## bare amorphous InGaZnO4 substrate, C atom (in C2H6Ga; bonded to 3 H and Ga; C-Ga 1.96 Å) of reacted GaMe3 (split into C2H6Ga (on O) and CH3 (on Ga)), adsorbed at an areal density of 0.86/nm²
PBEsol ΔSCF on r2SCAN+rVV10 geometries results
remark: not checked against measurements; one small patch, and a learned potential made the glass; other products may be lower
EB(C 1s) − EB(C 1s, C bonded to 3 H and Ga in gas-phase GaMe3): -0.17 eV